Computed values

compound	space group	expt.	method	result
tetragonal Al₂AuTc	P4/mmm	-	r2SCAN	unscreened plasma energy of free electrons 5.10 eV; least unscreened plasma energy over polarisations 5.02 eV; lowest plasmon 20.86 eV; sunlight absorbed by an opaque piece 50 %; daylight through a 10 nm film 34 %; width of hyperbolic range 0.00 eV
orthorhombic In₅CuPd₆	Immm	-	r2SCAN	resistivity times mean free path along worst axis 11.2 ×10⁻¹⁶ Ω m²
monoclinic PuAg₃Br₂F₆	C2/m	-	r2SCAN	nearest neighbours (Pu–F) 2.08 Å; nearest neighbours (Ag–F) 2.51 Å; nearest neighbours (Ag–Br) 2.57 Å
monoclinic InLa₄Te₂Se	P2/m	-	r2SCAN+rVV10	formation energy -1.6 eV/atom
monoclinic UCs₃Se₄	P2/c	-	r2SCAN+rVV10	band centre from the valence band top (filled shells, Se 4p) -1.31 eV
hexagonal Au₆LaSr₂	P6/mmm	-	r2SCAN	calculated band gap 0.0 eV
BaPdAuGa2	P4/nmm	-	r2SCAN	elastic constant (C11) 103 GPa; elastic constant (C12) 47.7 GPa; elastic constant (C13) 67.0 GPa; elastic constant (C33) 89.4 GPa; elastic constant (C44) 24.8 GPa; elastic constant (C66) 0.0 GPa
Cu3Au7	C2/m	-	r2SCAN	permittivity at 633 nm (ε1) -8.9; permittivity at 633 nm (ε2) 6.5
tetragonal Al₄PtCo₃	P4/mmm	-	r2SCAN	Curie Weiss temperature 176 K
NaAl(SO4)2	C2/m	density = 2.85 g/cm³ (monoclinic)	r2SCAN	shear modulus 37.7 GPa; Young's modulus 90.8 GPa; Poisson ratio 0.20; density 2.88 g/cm³; hydrostatic bulk modulus 37.3 GPa; universal anisotropy index 2.6
monoclinic InY₆Se₃S₂	C2/m	-	r2SCAN	interband ε2 (0.5 eV) 48; interband ε2 (0.75 eV) 28; interband ε2 (1 eV) 15; interband ε2 (1.25 eV) 15; interband ε2 (1.5 eV) 12; interband ε2 (2 eV) 7.3
orthorhombic ErAsSe	Pnma	-	r2SCAN	electrons per atom (filled shells, Er 5d) 2.0; electrons per atom (filled shells, As 4s) 1.7; band centre from the Fermi level (filled shells, As 4s) -10.87 eV; electrons per atom (filled shells, As 4p) 3.4; electrons per atom (filled shells, Se 4p) 4.6; band centre from the Fermi level (filled shells, Se 4p) -2.85 eV
orthorhombic AuPd₄Fe	Pmmm	-	r2SCAN	shear modulus 41.7 GPa; Young's modulus 116 GPa; Poisson ratio 0.39; density 12.5 g/cm³; hydrostatic bulk modulus 177 GPa; universal anisotropy index 2.6
trigonal Ag₂RhY₃	P3̄m1	-	r2SCAN	colour CIELAB (L*) 71; colour CIELAB (a*) 5; colour CIELAB (b*) 4; colour CIELAB (C*) 7
orthorhombic PuSc₂FeO₈	Cmmm	-	r2SCAN+U	formation energy -2.9 eV/atom
SrGa2Al	Pnma	-	r2SCAN	volume 23 Å³/atom
rhombohedral InAg₂PtLa₄	R3̄m	-	r2SCAN	colour CIELAB (L*) 79; colour CIELAB (a*) -6; colour CIELAB (b*) 8; colour CIELAB (C*) 10
monoclinic Zn₂PdY₂	C2/m	-	r2SCAN	permittivity at 633 nm (ε1) -11; permittivity at 633 nm (ε2) 12
trigonal RhMgTeO₆	P3̄1c	-	r2SCAN	bulk over shear modulus 1.98; longitudinal sound speed 6.27 km/s; transverse sound speed 3.44 km/s; mean sound speed 3.84 km/s; Debye temperature 511 K; minimum lattice thermal conductivity 1.5 W/(m K)
tetragonal Mo₄Nb₅Ta	P4/mmm	-	r2SCAN	permittivity at 633 nm (ε1) -4.1; permittivity at 633 nm (ε2) 23
monoclinic PdCu₂F₈	P2₁/c	-	r2SCAN	volume 12 Å³/atom
monoclinic MgCuLaSe₃	P2₁/m	-	r2SCAN	quadrupole coupling size (Cu) 6.17 MHz; highest NQR line (Cu) 3.12 MHz; field gradient Vzz (Mg) -0.52 ×10²¹ V/m²; field gradient's asymmetry (Mg) 0.32; quadrupole coupling size (Mg) 2.50 MHz; highest NQR line (Mg) 0.736 MHz
orthorhombic Au₆Pd₅	Cmmm	-	r2SCAN	states at Fermi level with spin-orbit coupling 0.57 per eV per atom
monoclinic C₉H₃N₃	C2/c	-	r2SCAN+rVV10 shifted to the HSE06 gap	refractive index at long wavelengths 1.85; electronic permittivity 3.40; refractive index at 589 nm 1.92; birefringence at long wavelengths 0.555; birefringence at 589 nm 0.637; Abbe number 14
orthorhombic La₃Ge₇	Cmmm	-	r2SCAN	resistivity times mean free path along worst axis 41.9 ×10⁻¹⁶ Ω m²
rhombohedral double perovskite BiBa₂SbO₆	-	-	r2SCAN	electron mass (in the ab plane) 0.38 m_e; electron mass (along c) 0.36 m_e
PbGa2I6	R3	-	r2SCAN+rVV10	calculated least direct gap 2.47 eV; calculated band gap with spin-orbit coupling 1.97 eV
Tutton's salt K₂Zn(SO₄)₂·6H₂O	-	-	HSE06	calculated band gap 6.9 eV
tetragonal CuPd₃Ca₂Ge₄	P4̄m2	-	r2SCAN	field gradient Vzz (Ca) 0.92 ×10²¹ V/m²; field gradient's asymmetry (Ca) 0.20; quadrupole coupling size (Ca) 0.903 MHz; highest NQR line (Ca) 0.193 MHz; field gradient Vzz (Cu) 1.05 ×10²¹ V/m²; field gradient's asymmetry (Cu) 0.00
tetragonal Pt₉Ni₂Mo	P4/mmm	-	r2SCAN	nearest neighbours (Ni–Pt) 2.70 Å; nearest neighbours (Pt–Pt) 2.74 Å; nearest neighbours (Mo–Pt) 2.75 Å
orthorhombic Ga₆Fe₆Sc	Immm	-	r2SCAN	bulk modulus 134 GPa
tetragonal Ga₆AgLa	P4/mmm	-	r2SCAN	resistivity times mean free path along worst axis 33.6 ×10⁻¹⁶ Ω m²